First-principles data

YZr₂Rh₂ (No. 139) / r2SCAN / average volume of yttrium atoms by Bader partitioning: 18.1 Å^3 / average volume of zirconium atoms by Bader partitioning: 16.2 Å^3 / average volume of rhodium atoms by Bader partitioning: 29.4 Å^3
LaMnGe3 (Cmmm) / r2SCAN / bare plasma frequency ωpl: 2.74 eV / RMS Fermi velocity: 3.87 ×10⁵ m/s / resistivity–mean free path product (ρλ): 27.1 ×10⁻¹⁶ Ω m² / smallest intraband plasma frequency: 1.18 eV / maximum plasma energy ħω_p: 3.42 eV / product of bulk resistivity and mean free path (ρ0λ) along the optimal axis: 17.6 ×10⁻¹⁶ Ω m²
YNbRu₂ (No. 123) / r2SCAN / maximum ρλ over the transport axes: 23.7 ×10⁻¹⁶ Ω m²
Cs₃Cu₂CdCl₉ (No. 164) / HSE06 / calculated bandgap energy: 0.8 eV